First-principles data

Cs2PuI4Br2 (space group C2/m) by r2SCAN+rVV10 → nearest neighbours (Pu–Br) 2.73 Å, nearest neighbours (Pu–I) 3.00 Å, nearest neighbours (Cs–Br) 3.70 Å
Ba2Pd3PtSn4 (space group P-4m2) by r²SCAN → states at the Fermi level per eV per atom of its element (Ba 5d) 0.52, states at the Fermi level per eV per atom of its element (Pd 4d) 0.26, states at the Fermi level per eV per atom of its element (Pt 5d) 0.36, states at the Fermi level per eV per atom of its element (Sn 5s) 0.054, states at the Fermi level per eV per atom of its element (Sn 5p) 0.61